compound & space group & method & cell volume per atom [Å³/atom] \\
\hline
RhPdZnIn & No. 216 & r2SCAN+rVV10 & 15.1 \\
ScZr2TaPbC3 & P63mc & r²SCAN & 15.1 \\